Calculated properties

crystal; space group; case; measured; functional; result
Ga6Ca5O14; Cmc2_1; absolute temperature 300 K; -; r²SCAN; "cubic force at classical thermal amplitudes (% of harmonic) 17; 100 × τ_4ph⁻¹/τ_total⁻¹ for heat-carrying modes 13; wave-like tunneling share of κ_L in percent 33"
Ba3GeO5; P4/ncc; -; Ba3GeO5 (tetragonal): refractive index = 1.91 (at 589 nm, greatest principal value); HSE; "high-frequency dielectric constant 3.49; refractive index n 1.87; birefringence Δn 0.016; sub-bandgap reflectance 0.092; clamped-ion polarisability 17.0 Å³ per formula unit"
LiPF6; R-3; -; density = 2.84 g/cm³; r²SCAN; "energy above the convex hull 0.0 meV/atom; E_coh 4.24 eV atom⁻¹; mass density 2.95 g/cm3"
Ir3VCa2; P6_3/mmc; -; -; r²SCAN; "unscreened plasma energy ħω_pl 3.8 eV; rms Fermi velocity 0.39 ×10⁶ m/s; ħω_ln 15 meV; coupling-weighted RMS phonon energy 17 meV; Eliashberg function moment 2∫ω α²F(ω) dω 140 meV²; phonon energy ħω where cumulative λ(ω) reaches λ/2 14 meV"